Calculated properties

HSE06 on r2SCAN+rVV10 geometries run on rock salt Al0.67Sc0.33N with Ca on 2.08% of the cation sites and Hf on 2.08% of the cation sites, stress-free, one quasi-random Al30Sc16HfCaN48 cell (remark: the same calculation in r2SCAN+rVV10 missed its lab check) finished: energy relative to the wurtzite phase = 117.5 meV per formula unit
PBEsol run on zb-Al0.75Sc0.25N with 6.25% of the cations replaced by Mg and 2.08% of the N sites left vacant for charge compensation, zero pressure, one Al33Sc12Mg3N47 SQS (remark: not checked against measurements) finished: energy relative to the wurtzite phase = 113.3 meV per formula unit
LDA run on h-BN-like GaN with 6.25% Hf and 2.08% compensating vacancies on the cation sublattice, constrained to be planar, zero pressure, one Ga44Hf3N48 SQS (remark: not checked against measurements) finished: energy relative to the wurtzite phase = 375.8 meV per formula unit
LDA run on B1-phase ZnO with Sr occupying 8.33% of cation sites, zero pressure, one Zn44Sr4O48 SQS (remark: the same calculation in r2SCAN+rVV10 missed its lab check) finished: energy relative to the wurtzite phase = 197.3 meV per formula unit